DFT results

## Lu16NbV15O64 [I-4m2]
r²SCAN results
volume: 12.8 Å3/atom